Calculated properties

reaction 3 IrCp(CO)2(g) + 10 SiH2I2(g) → Ir3Si5(s) + 3 CpH(g) + 5 SiI4(g) + 6 CO(g) + 17/2 H2(g) | r²SCAN+rVV10//rev-vdW-DF2 (remark: this method missed its lab check, putting depositions too far uphill) | electronic reaction energy: -2.04 eV | reaction free energy with each gas at 1 bar (200 °C): -7.10 eV | reaction free energy with each gas at 1 bar (300 °C): -8.06 eV | reaction free energy with each gas at 1 bar (400 °C): -9.02 eV
the reaction RuCp2(g) + 10 HCOOH(g) → Ru(s) + 20 CO(g) + 15 H2(g) | RPBE//rev-vdW-DF2 (remark: this method missed its lab check, putting depositions too far uphill) | electronic reaction energy: 20.01 eV | reaction free energy with each gas at 1 bar (200 °C): -0.03 eV | reaction free energy with each gas at 1 bar (300 °C): -3.38 eV | reaction free energy with each gas at 1 bar (400 °C): -6.75 eV
overall ALD reaction MoO2I2(g) + 3 H2(g) → Mo(s) + 2 H2O(g) + 2 HI(g) | RPBE//rev-vdW-DF2 (remark: this method missed its lab check, putting depositions too far uphill) | electronic reaction energy: 0.82 eV | reaction free energy with each gas at 1 bar (200 °C): 0.98 eV | reaction free energy with each gas at 1 bar (300 °C): 0.95 eV | reaction free energy with each gas at 1 bar (400 °C): 0.93 eV
reaction Co(tmeda)Cl2(g) + 3 SiH2Cl2(g) → CoSi2(s) + tmeda(g) + SiCl2(g) + 6 HCl(g), tmeda: tetramethylethylenediamine | RPBE//rev-vdW-DF2 (remark: this method missed its lab check, putting depositions too far uphill) | electronic reaction energy: 3.43 eV | reaction free energy with each gas at 1 bar (200 °C): 0.77 eV | reaction free energy with each gas at 1 bar (300 °C): 0.27 eV | reaction free energy with each gas at 1 bar (400 °C): -0.24 eV
the reaction 11/3 TiSi2(s) + Ti(C6H6)2(g) → 22/3 SiC(s) + 14/3 TiC(s) + 6 H2(g) | optB88-vdW//rev-vdW-DF2 (remark: this method missed its lab check, putting depositions too far uphill) | electronic reaction energy: -8.57 eV | reaction free energy with each gas at 1 bar (200 °C): -12.06 eV | reaction free energy with each gas at 1 bar (300 °C): -12.50 eV | reaction free energy with each gas at 1 bar (400 °C): -12.94 eV
reaction 1/2 Ir(s) + N2O(g) → 1/2 IrO2(s) + N2(g) | r²SCAN+rVV10//rev-vdW-DF2 (remark: not checked against measurements) | electronic reaction energy: -1.90 eV | reaction free energy with each gas at 1 bar (200 °C): -1.83 eV | reaction free energy with each gas at 1 bar (300 °C): -1.81 eV | reaction free energy with each gas at 1 bar (400 °C): -1.79 eV
reaction Ti(N(CH3)2)2Cl2(g) + 2 SiCl4(g) + 4 H2(g) → TiSi2(s) + 2 CH3NCH2(g) + 10 HCl(g) | optB88-vdW//rev-vdW-DF2 (remark: this method missed its lab check, putting depositions too far uphill) | electronic reaction energy: 11.18 eV | reaction free energy with each gas at 1 bar (200 °C): 7.28 eV | reaction free energy with each gas at 1 bar (300 °C): 6.53 eV | reaction free energy with each gas at 1 bar (400 °C): 5.79 eV
reaction RhCp(CO)2(g) + 3/2 SiH2Cl2(g) → RhSi(s) + CpH(g) + 1/2 SiCl2(g) + 2 CO(g) + 2 HCl(g) | optB88-vdW//rev-vdW-DF2 (remark: this method missed its lab check, putting depositions too far uphill) | electronic reaction energy: 1.98 eV | reaction free energy with each gas at 1 bar (200 °C): -0.06 eV | reaction free energy with each gas at 1 bar (300 °C): -0.45 eV | reaction free energy with each gas at 1 bar (400 °C): -0.85 eV
reaction [RuCl2(CO)3]2(g) + 26/3 SiH2I2(g) → Ru2Si3(s) + 13/3 SiI4(g) + 4/3 SiHCl3(g) + 6 CO(g) + 8 H2(g) | r²SCAN+rVV10//rev-vdW-DF2 (remark: this method missed its lab check, putting depositions too far uphill) | electronic reaction energy: 0.13 eV | reaction free energy with each gas at 1 bar (200 °C): -5.87 eV | reaction free energy with each gas at 1 bar (300 °C): -6.98 eV | reaction free energy with each gas at 1 bar (400 °C): -8.10 eV
reaction NiCp(NO)(g) + 4 SiH2I2(g) → NiSi2(s) + CpH(g) + 2 SiI4(g) + 7/2 H2(g) + NO(g) | RPBE//rev-vdW-DF2 (remark: this method missed its lab check, putting depositions too far uphill) | electronic reaction energy: 0.30 eV | reaction free energy with each gas at 1 bar (200 °C): -0.85 eV | reaction free energy with each gas at 1 bar (300 °C): -1.07 eV | reaction free energy with each gas at 1 bar (400 °C): -1.30 eV
reaction Rh(C2H4)2Cp(g) + 9 HCOOH(g) → Rh(s) + 18 CO(g) + 31/2 H2(g) | RPBE//rev-vdW-DF2 (remark: this method missed its lab check, putting depositions too far uphill) | electronic reaction energy: 18.35 eV | reaction free energy with each gas at 1 bar (200 °C): -0.99 eV | reaction free energy with each gas at 1 bar (300 °C): -4.20 eV | reaction free energy with each gas at 1 bar (400 °C): -7.43 eV
net deposition reaction TaF5 (g) + 13⁄4 Si3H8 (g) -> TaSi2 (s) + 5⁄4 SiF4 (g) + 13⁄2 SiH4 (g) | optB88-vdW//rev-vdW-DF2 (remark: this method missed its lab check, putting depositions too far uphill) | electronic reaction energy: -2.99 eV | reaction free energy with each gas at 1 bar (200 °C): -4.31 eV | reaction free energy with each gas at 1 bar (300 °C): -4.56 eV | reaction free energy with each gas at 1 bar (400 °C): -4.79 eV
reaction 4/3 Al(C2H5)3(g) + NiCp(NO)(g) → NiAl(s) + 1/3 AlCp(g) + 2/3 CpH(g) + 4 C2H4(g) + 5/3 H2(g) + NO(g) | r²SCAN+rVV10//rev-vdW-DF2 (remark: this method missed its lab check, putting depositions too far uphill) | electronic reaction energy: 3.78 eV | reaction free energy with each gas at 1 bar (200 °C): -0.18 eV | reaction free energy with each gas at 1 bar (300 °C): -0.89 eV | reaction free energy with each gas at 1 bar (400 °C): -1.58 eV
reaction 7 AlH3(N(CH3)3)(g) + Ta(CH3)3Cl2(g) → Al3Ta(s) + 3 AlH2(CH3)(g) + AlHCl2(g) + 7 N(CH3)3(g) + 7 H2(g) | rev-vdW-DF2 (remark: this method missed its lab check, putting depositions too far uphill) | electronic reaction energy: 1.08 eV | reaction free energy with each gas at 1 bar (200 °C): -5.76 eV | reaction free energy with each gas at 1 bar (300 °C): -7.06 eV | reaction free energy with each gas at 1 bar (400 °C): -8.36 eV
reaction Co(acac)3(g) + SiCl4(g) + 7/2 H2(g) → CoSi(s) + 6 C2H4(g) + 3 CO2(g) + 4 HCl(g), acac: acetylacetonate | RPBE//rev-vdW-DF2 (remark: this method missed its lab check, putting depositions too far uphill) | electronic reaction energy: 3.11 eV | reaction free energy with each gas at 1 bar (200 °C): -3.07 eV | reaction free energy with each gas at 1 bar (300 °C): -4.29 eV | reaction free energy with each gas at 1 bar (400 °C): -5.49 eV
the reaction [AlH(CH3)2]2(g) + 1/2 [NiCl2]2(g) → Ni(s) + Al(CH3)3(g) + Al(CH3)Cl2(g) + H2(g) | r²SCAN+rVV10//rev-vdW-DF2 (remark: this method missed its lab check, putting depositions too far uphill) | electronic reaction energy: -2.06 eV | reaction free energy with each gas at 1 bar (200 °C): -3.02 eV | reaction free energy with each gas at 1 bar (300 °C): -3.20 eV | reaction free energy with each gas at 1 bar (400 °C): -3.39 eV
reaction Rh(CH2CHCH2)3(g) + 1/2 [Al(N(CH3)2)3]2(g) → RhAl(s) + 3 CH3CHCH2(g) + 3 HCN(g) + 3 CH4(g) | r²SCAN+rVV10//rev-vdW-DF2 (remark: this method missed its lab check, putting depositions too far uphill) | electronic reaction energy: 1.79 eV | reaction free energy with each gas at 1 bar (200 °C): -4.60 eV | reaction free energy with each gas at 1 bar (300 °C): -5.81 eV | reaction free energy with each gas at 1 bar (400 °C): -7.00 eV
reaction Mo((CH3)3CN)2(N(CH3)2)2(g) + 2 SiH2I2(g) → MoSi2(s) + (CH3)3CNH2(g) + CH3C(CH2)CH3(g) + 2 CH3NCH2(g) + 1/2 H2(g) + 1/2 N2(g) + 4 HI(g) | rev-vdW-DF2 (remark: this method missed its lab check, putting depositions too far uphill) | electronic reaction energy: 3.29 eV | reaction free energy with each gas at 1 bar (200 °C): -1.17 eV | reaction free energy with each gas at 1 bar (300 °C): -1.99 eV | reaction free energy with each gas at 1 bar (400 °C): -2.81 eV
reaction Ir(EtCp)(chd)(g) + 13 HCOOH(g) → Ir(s) + 26 CO(g) + 43/2 H2(g), chd: 1,3-cyclohexadiene | rev-vdW-DF2 (remark: this method missed its lab check, putting depositions too far uphill) | electronic reaction energy: 31.77 eV | reaction free energy with each gas at 1 bar (200 °C): 3.86 eV | reaction free energy with each gas at 1 bar (300 °C): -0.79 eV | reaction free energy with each gas at 1 bar (400 °C): -5.47 eV
reaction Ru(acac)3(g) + SiH4(g) → RuSi(s) + 3 CH3CHO(g) + 3 C2H4(g) + 3 CO(g) + 1/2 H2(g), acac: acetylacetonate | optB88-vdW//rev-vdW-DF2 (remark: this method missed its lab check, putting depositions too far uphill) | electronic reaction energy: 4.74 eV | reaction free energy with each gas at 1 bar (200 °C): -1.60 eV | reaction free energy with each gas at 1 bar (300 °C): -2.82 eV | reaction free energy with each gas at 1 bar (400 °C): -4.03 eV
the reaction Sc(Me-amd)3(g) + 3 [Al(CH3)2Cl]2(g) → Al3Sc(s) + 3 Al(CH3)Cl2(g) + 3 CH3CHNCH3(g) + 9/2 C2H4(g) + 3 HCN(g) + 6 H2(g), Me-amd: N,N'-dimethylacetamidinate | RPBE//rev-vdW-DF2 (remark: this method missed its lab check, putting depositions too far uphill) | electronic reaction energy: 14.33 eV | reaction free energy with each gas at 1 bar (200 °C): 2.69 eV | reaction free energy with each gas at 1 bar (300 °C): 0.62 eV | reaction free energy with each gas at 1 bar (400 °C): -1.44 eV
reaction Rh(Me-amd)(CO)2(g) → Rh(s) + 11/4 C(s) + CO2(g) + N2(g) + 9/4 CH4(g), Me-amd: N,N'-dimethylacetamidinate | RPBE//rev-vdW-DF2 (remark: this method missed its lab check, putting depositions too far uphill) | electronic reaction energy: -2.67 eV | reaction free energy with each gas at 1 bar (200 °C): -4.62 eV | reaction free energy with each gas at 1 bar (300 °C): -4.98 eV | reaction free energy with each gas at 1 bar (400 °C): -5.33 eV
reaction Rh(s) + O2(g) → RhO2(s) | rev-vdW-DF2 (remark: not checked against measurements) | electronic reaction energy: -2.83 eV | reaction free energy with each gas at 1 bar (200 °C): -1.84 eV | reaction free energy with each gas at 1 bar (300 °C): -1.65 eV | reaction free energy with each gas at 1 bar (400 °C): -1.45 eV
reaction Ir(MeCp)(chd)(g) → Ir(s) + 33/4 C(s) + 15/4 CH4(g), chd: 1,3-cyclohexadiene | optB88-vdW//rev-vdW-DF2 (remark: this method missed its lab check, putting depositions too far uphill) | electronic reaction energy: -5.64 eV | reaction free energy with each gas at 1 bar (200 °C): -7.41 eV | reaction free energy with each gas at 1 bar (300 °C): -7.74 eV | reaction free energy with each gas at 1 bar (400 °C): -8.06 eV
reaction Ru(acac)2(CO)2(g) → Ru(s) + 11/2 C(s) + 3 CO2(g) + 7/2 CH4(g), acac: acetylacetonate | optB88-vdW//rev-vdW-DF2 (remark: this method missed its lab check, putting depositions too far uphill) | electronic reaction energy: -2.87 eV | reaction free energy with each gas at 1 bar (200 °C): -6.49 eV | reaction free energy with each gas at 1 bar (300 °C): -7.18 eV | reaction free energy with each gas at 1 bar (400 °C): -7.85 eV
reaction 25 NiSi(s) + Ni(acac)2(g) → 13 Ni2Si(s) + 2 SiO2(s) + 10 SiC(s) + 7 H2(g), acac: acetylacetonate | r²SCAN+rVV10//rev-vdW-DF2 (remark: this method missed its lab check, putting depositions too far uphill) | electronic reaction energy: -12.26 eV | reaction free energy with each gas at 1 bar (200 °C): -16.26 eV | reaction free energy with each gas at 1 bar (300 °C): -16.80 eV | reaction free energy with each gas at 1 bar (400 °C): -17.32 eV
reaction 3 MoH2Cp2(g) + 1/2 Si2H6(g) → Mo3Si(s) + 6 CpH(g) + 3/2 H2(g) | r²SCAN+rVV10//rev-vdW-DF2 (remark: this method missed its lab check, putting depositions too far uphill) | electronic reaction energy: -0.56 eV | reaction free energy with each gas at 1 bar (200 °C): -3.43 eV | reaction free energy with each gas at 1 bar (300 °C): -4.06 eV | reaction free energy with each gas at 1 bar (400 °C): -4.67 eV
reaction W((CH3)3CN)2(N(CH3)2)2(g) + 2/3 Si3H8(g) → WSi2(s) + 2 CH3C(CH2)CH3(g) + 2 CH3NCH2(g) + 5/3 H2(g) + 2 NH3(g) | optB88-vdW//rev-vdW-DF2 (remark: this method missed its lab check, putting depositions too far uphill) | electronic reaction energy: 1.89 eV | reaction free energy with each gas at 1 bar (200 °C): -2.37 eV | reaction free energy with each gas at 1 bar (300 °C): -3.20 eV | reaction free energy with each gas at 1 bar (400 °C): -4.03 eV
reaction Co(CO)3(NO)(g) → Co(s) + CO2(g) + 2 CO(g) + 1/2 N2(g) | optB88-vdW//rev-vdW-DF2 (remark: this method missed its lab check, putting depositions too far uphill) | electronic reaction energy: -0.33 eV | reaction free energy with each gas at 1 bar (200 °C): -1.98 eV | reaction free energy with each gas at 1 bar (300 °C): -2.30 eV | reaction free energy with each gas at 1 bar (400 °C): -2.61 eV
reaction 17/4 TaSi2(s) + Ta(N(CH3)2)5(g) → 5/4 Si3N4(s) + 19/4 SiC(s) + 21/4 TaC(s) + 15 H2(g) | RPBE//rev-vdW-DF2 (remark: this method missed its lab check, putting depositions too far uphill) | electronic reaction energy: -4.20 eV | reaction free energy with each gas at 1 bar (200 °C): -14.70 eV | reaction free energy with each gas at 1 bar (300 °C): -16.21 eV | reaction free energy with each gas at 1 bar (400 °C): -17.75 eV
reaction 7/12 NbSi2(s) + SiH3N(CH3)2(g) → 1/4 Si3N4(s) + 7/12 NbC(s) + 17/12 SiC(s) + 9/2 H2(g) | r²SCAN+rVV10//rev-vdW-DF2 (remark: not checked against measurements) | electronic reaction energy: -1.75 eV | reaction free energy with each gas at 1 bar (200 °C): -4.05 eV | reaction free energy with each gas at 1 bar (300 °C): -4.38 eV | reaction free energy with each gas at 1 bar (400 °C): -4.72 eV